Computed values

zinc-blende SiGe (space group F$\bar{4}$3m), S$_{Si}$, ordered alloy, +1 charge state, T$_d$ symmetry by HSE06 at r2SCAN's lattice (remark: the cell may be too small) => ⟨d(S–Ge)⟩ (defect S, 4 neighbors, 64-site cell, 1 k-point) 2.515 Å